Calculated properties

Within SevenNet-l3i5 (machine-learned potential), InGa2AlP4 [C2] is found to have a formation energy from the elements of -0.43 eV per atom.
Within DFT (r2SCAN), antifluorite potassium oxide is found to have a formation energy from the elements of -1.16 eV per atom. Experiment gives it a formation enthalpy of -361.5 kJ/mol (298 K).
Within PET-OMat-S+D3(BJ) (machine-learned potential), manganese disulfide [#2] is found to have a formation energy from the elements of -0.69 eV per atom. In experiments on MnS2 (Pa-3), the formation enthalpy is -53.5 kcal/mol (298 K).
PbSn [R-3m] was studied in DFT (PBEsol), where its formation energy from the elements equals 0.00 eV per atom.
ZrTiN [#31] was studied in DFT (PBEsol) (remark: doubtful: it includes the strain energy of another functional's geometry), where its formation energy from the elements equals -1.52 eV per atom.
Within DFT (r2SCAN), B2 MgLa (remark: doubtful: it includes the strain energy of another functional's geometry) is found to have a formation energy from the elements of -0.13 eV per atom. Measurements on MgLa (Pm-3m) find a formation enthalpy of -17.991 kJ/mol (298 K).
MgHgSeTe [R3m] was studied in DFT (PBEsol), where its formation energy from the elements equals -0.55 eV per atom.
Sc3Cu2AuSi3 [Amm2] was studied in vdW-DF2, where its formation energy from the elements equals -0.54 eV per atom.
Within SCAN, Rb2Sn2Cl5Br [#65] (remark: doubtful: it includes the strain energy of another functional's geometry) is found to have a formation energy from the elements of -1.53 eV per atom.
In2AlNAs2 [Imm2] was studied in SevenNet-0 (machine-learned potential) (remark: doubtful: it relaxed to a cell whose proportions differ from the given one's by over 8%), where its formation energy from the elements equals -0.16 eV per atom.
Within DFT (PBE), Ga2S2Se [#9] is found to have a formation energy from the elements of -0.67 eV per atom.
A 2D slab of HfVSe4 [#10] (1 layer) was studied in DFT (PBEsol) (remark: doubtful: it includes the strain energy of another functional's geometry), where its formation energy from the elements equals -0.96 eV per atom.
Within DFT (PBEsol), Y2SiGeO7 [#8] is found to have a formation energy from the elements of -3.00 eV per atom.
GaAlAs2 [#31] was studied in DFT (PBEsol), where its formation energy from the elements equals -0.37 eV per atom.
HfTiB4 [#71] was studied in RPBE (remark: doubtful: it includes the strain energy of another functional's geometry), where its formation energy from the elements equals -0.98 eV per atom.
Within DFT (PBE), Ga5AlN3As3 [#6] (remark: doubtful: it includes the strain energy of another functional's geometry) is found to have a formation energy from the elements of -0.13 eV per atom.
Within DFT (PBEsol), Cu2Al3 [I4/mmm] is found to have a formation energy from the elements of -0.13 eV per atom.
HfZr2SnS8 [#8] was studied in DFT-LDA (remark: doubtful: it includes the strain energy of another functional's geometry), where its formation energy from the elements equals -1.46 eV per atom.
Be2Br3Cl [#8] was studied in r²SCAN+rVV10 (remark: doubtful: it includes the strain energy of another functional's geometry), where its formation energy from the elements equals -1.42 eV per atom.
Within DFT (PBEsol), CoB [Pnma] is found to have a formation energy from the elements of -0.49 eV per atom.
A 2D slab of Bi3SbTe6 [#8] (1 layer) was studied in PBE+D3(BJ), where its formation energy from the elements equals -0.11 eV per atom.
SrCaOsH6 [#216] was studied in DFT (r2SCAN), where its formation energy from the elements equals -0.68 eV per atom.
Within DFT (PBEsol), sodium sulfate [#63] is found to have a formation energy from the elements of -1.91 eV per atom. In experiments on it, the formation enthalpy is -330.9 kcal/mol, or -2.0499 eV/atom (III, 298 K).
Zr2Br3Cl5 [#1] was studied in DFT-LDA, where its formation energy from the elements equals -2.00 eV per atom.